DFT results

According to r²SCAN, a (113)-oriented ErCrCoSi2 surface (space group P4/nmm) has a WF of 4.16 eV.